Simulation summary

Crystal & Space group & Case & Theory & Result \\
\hline
Al₆Co₈InSi & Fmmm, #69 & spins alternating (010) planes & PBEsol & density of states within about 0.4 eV of the Fermi energy 0.600 states/eV per atom; largest atomic spin magnetic moment 0.014 μ_B; total energy with respect to the ferromagnetically initialised solution 1.47 meV per Co atom \\
Al₃Cu₂Ni₂ & I4mm, #107 & -2.4% biaxial strain in the (001) plane & r2SCAN+rVV10 & density of states within about 0.2 eV of the Fermi energy 0.305 states/eV per atom; strain energy E_s 5.454 meV per atom; half-trace of the in-plane stress tensor (compression negative) -3.225 GPa \\